Calculated properties

crystal, space group, case, method, remark, result
C2 Hf1 Ta3, P-3m1, -, r²SCAN, -, incompressibility 233 GPa
In2 Mg1 N2, R-3m, "gap: own, wavelength: 276, thickness: 500", "r²SCAN+rVV10 with independent particles and r²SCAN+rVV10's gap, where absorption reaches 1 per μm", "by direct transitions alone, 0.16 eV above the indirect gap", photon energy at α = 1 × 10⁴ cm⁻¹ 0.77 eV